At the ωB97X-D3(BJ) level, the gas-phase reaction Ru(chd)(CO)2 + Si(OH)3(Si(OH)3) → Ru(Si(OH)3)2(chd)(CO)2 (second reactant: a molecular model of an oxygen vacancy, which is an Si-Si bond; surface modeled: silica; chd: 1,3-cyclohexadiene) shows a distance between the formerly bonded Si atoms in the product of 2.98 Å, a MBO(Si···Si) in the product, broken bond of 0.17, a Ru-Si distance (shorter new bond in the product) of 2.40 Å, a Ru-Si Mayer bond order (shorter new bond in the product) of 0.76, a Ru-Si distance (longer new bond in the product) of 2.41 Å and a Ru-Si Mayer bond order (longer new bond in the product) of 0.73. At the HSE06 on r²SCAN geometries level, an O atom (bonded to 1 Ga and 2 Zn; to 1 In, 1 Ga and 2 Zn without the defect; 3.17 Å from the defect) at interstitial H (charge +1; as a hydroxyl; nearest metals Zn at 2.3 Å, In at 2.6 Å, In at 2.8 Å, Ga at 2.8 Å and Zn at 3.3 Å) in amorphous indium gallium zinc oxide with an atomic ratio of In:Ga:Zn = 1:1:2 (remark: such values missed their lab check; a learned potential made the glass) shows a nuclear quadrupole coupling constant C_Q of ¹⁷O of 2.59 MHz. According to r²SCAN+rVV10, AlMeCl2 adsorbed on α-cristobalite SiO2(101) with 2.4 OSiMe3 and 2.4 OH per nm² (molecularly adsorbed at 0.61 per nm²) (remark: not checked against measurements; distant slab atoms move, so it may depend on the cell's size; one of several forms of this termination; counts from the monomer, though the vapour can be largely dimers) has an E_ads (negative for stable adsorption) of -1.42 eV. At the LDA level, Lu-substituted polar orthorhombic Hf0.5Zr0.5O2 with Lu on 6.25% of cation sites and 1.56% of the O sites vacant to compensate it (0 GPa, Hf15Zr15Lu2O63 quasirandom supercell, single configuration) (remark: not checked against measurements) shows a cell length a of 5.201 Å, a cell length b of 5.007 Å and a c of 5.037 Å. At the PBEsol (partly with r²SCAN force constants) + T-matrix and Boltzmann transport level, the point defect F_i in α-aluminium oxide (defects of charge -1 at 1×10²⁰ cm⁻³, no scattering by free electrons or holes, mean over crystal directions) (remark: the same calculation in r2SCAN missed its lab check on dopants that give free carriers; the defect's scattering is probably a little low) shows a κ_lat at 300 K with boundary scattering (L = 20 nm) of 10.9 W m⁻¹ K⁻¹, a κ_lat at 300 K with boundary scattering (L = 100 nm) of 17.5 W m⁻¹ K⁻¹ and a κ_lat at 300 K with boundary scattering (L = 1000 nm) of 25.7 W m⁻¹ K⁻¹. According to HSE06, C on Sb's site in AlSb (F-43m) (charge -1) has a radial distance R of the 4 nearest Al atoms from C of 2.06 Å and a harmonic carbon–aluminum stretch constant for the 4 closest aluminum atoms of 5.5 eV/Å². At the HSE06-D3(BJ)//r²SCAN+rVV10 level, the reaction GeH3* → GeH2* + H* (decomposition of an adsorbed fragment; the group's H moves to a surface Si atom that is three or more bonds from its site, and its Ge atom bonds to a surface P atom that is two bonds from its site) at the two atoms of one dimer (Si-GeH3 and Si-H) on otherwise clean Si(001)-2×1 in which one P atom sits in the nearest like top site that has no bond to the site (lateral cell area of 2.36 nm²) (remark: r2SCAN+rVV10 missed its lab check on barriers; a bare dimer is flat rather than buckled in some state; a spin crossing wasn't calculated; a structure isn't fully relaxed; its electronic state is in doubt) shows a reaction barrier of 0.75 eV and a reverse activation barrier Ea(rev) of 0.96 eV. According to binary-encounter-Bethe (BEB) theory on Hartree-Fock orbitals with an ωB97M-V threshold, gaseous SiF3Cl (name: chlorotrifluorosilane) (remark: not checked against measurements) has an electron energy at which the ionization cross section peaks of 100 eV. At the HSE06 level, a Ge2Si≡Si• center near the interface of HfO2/SiO2 with Si0.75Ge0.25(001) coherently strained to Si (0.6 Å into the Si0.75Ge0.25 from interface 4, the lower (001) face of Si0.75Ge0.25 against SiO2, total charge 0, reaction: Si• + HCl → Si-Cl + H) (remark: one path at one site in one model; the released atom ends up bonded, not free; not checked against measurements) shows an initial-state energy on the reaction path, measured from the bare neutral dangling bond and isolated HCl of 1.35 eV, an energy of the final state with respect to the neutral dangling bond plus free HCl of 1.01 eV and a total-energy change from separated reactants to separated products of 1.52 eV. At the ωB97M-V with measured sublimation enthalpies level, conversion of one Mo(C6H6)(CO)3(g) with 6 O2(g) to Mo(s), releasing 6 CO2(g), 3 CO(g) and 3 H2(g) (remark: this method missed its lab check) shows a reaction enthalpy ΔH at T = 298 K of -24.40 eV. According to ωB97X-D3(BJ), gaseous YI3⁺ (doublet, cation of: yttrium triiodide) has a minimum center–ligand bond length r(Y–I) of 2.679 Å, a longest Y(center)–I(ligand) distance of 2.801 Å, a min ∠I-Y-I of 70 ° and a widest angle at yttrium between two Y–I bonds of 115 °. At the LAK + Boltzmann transport with a constant relaxation time level, Ag2Ba (P6/mmm) (cell and coordinates from the r²SCAN meta-GGA) (remark: the same calculation in r2SCAN missed its lab check on Hall coefficients for a constant mean free path) shows a low-field Hall coefficient R0 for H ∥ a at T = 295 K of -4.59 ×10⁻¹⁰ m³/C, an ordinary weak-field Hall coefficient at 295 K with the field along the c axis (negative for electron-like carriers) of -5.61 ×10⁻¹⁰ m³/C and an ordinary Hall effect (OHE) coefficient averaged over orientations at 295 K (weak field, negative for electrons) of -4.93 ×10⁻¹⁰ m³/C. At the DD-r²SCAN level, Ru on Ge's site in rutile GeO2 (P42/mnm) (in its lowest form at each charge) (remark: the supercell may bias an open shell's anisotropy; not checked against measurements) shows a slope of defect formation energy vs. (001) biaxial tensile strain, charge state +1, Fermi level at VBM of -74 meV/% and a rate of change of formation energy with axial tensile strain, stress applied along [100] only, charge +1, electron chemical potential at the valence band maximum of -19 meV/%. According to ωB97M-V//ωB97X-D3(BJ), the gas-phase dissociation Si2H5Cl⁺ → Si2H5⁺ + Cl (parent molecule: chlorodisilane) (remark: not checked against measurements) has a dissociation energy D_0 of 2.53 eV. At the HSE06-D3//r²SCAN+rVV10 level, Al(NMe2)3 adsorbed on hydroxylated monoclinic ZrO2(-111), with 4.5 bridging OH per nm² (molecularly adsorbed at 0.75 per nm²) (remark: not checked against measurements; counts from the monomer, though the vapour can be largely dimers; a bond of the surface opens) shows an E_ads (negative for stable adsorption) of -3.69 eV. At the B2GP-PLYP-D3(BJ)//ωB97X-D3(BJ) level, the dissociation of gaseous OsCl into Os and Cl atoms (remark: not checked against measurements; includes a large, rough spin-orbit shift) shows an energy required to break the bond at T = 0 K of 3.53 eV.